Computed values

chd adsorbed on Rh(111) precovered with 11.9 H per nm², 1.01 nm² cell, chd: 1,3-cyclohexadiene | rev-vdW-DF2 (remark: this method missed its lab check on clean surfaces) | adsorption energy (negative if bound) -1.94 eV | change in adsorption energy from the clean surface (positive if weaker) 0.46 eV
hydroxylated monoclinic HfO2(-111), with 2.3 terminal OH and 2.3 bridging OH per nm², C atom (in C3H7AlO; bonded to H, O and 2 C) of the adsorbed product of the step O-H* + O-AlMe(OiPr)* → (O)2Al(OiPr)* + CH4 (earlier: AlMe2(OiPr) monomer binds at O-H and loses Me as CH4), coverage 0.76 per nm² | PBEsol ΔSCF on r2SCAN+rVV10 geometries (remark: not checked against measurements; the product may have lower forms) | core-level C 1s binding-energy shift (relative to C bonded to H, O and 2 C in gaseous AlMe2(OiPr)) -0.47 eV
bare m-WO3(001) surface, etch step *OH + *OH → *O + H2O(g) (H2O forming from OH and a neighbouring OH; once the site has reacted with 2 HF), 1.08 nm² surface cell | rev-vdW-DF2//r2SCAN+rVV10 (remark: not checked against measurements; the initial surface may have a lower form) | reaction energy (to the separated products) 1.74 eV | reaction energy (to the adsorbed products, before desorption) -0.31 eV
metal-ferroelectric-metal stack of (111)-oriented Pca2_1 Hf0.5Zr0.5O2 and Pt(111) electrodes at zero bias, 6 cation planes thick, ordered alloy, fcc Pt strained to fit the film, abrupt single-domain model, polarization counted from cubic fluorite, with Si in place of all the outermost cations at its top interface, polarized away from the top interface | PBEsol with a finer k-mesh on r2SCAN+rVV10 geometries (remark: the same calculation in HSE06 missed its lab check; an electrode reconstructed; rough, as the potential in the film isn't linear; the film became distorted at an interface) | electron barrier (interface that the polarization points away from) 3.18 eV | electron barrier (interface that the polarization points toward) 2.17 eV | hole barrier (interface that the polarization points away from) 0.67 eV | hole barrier (interface that the polarization points toward) 1.67 eV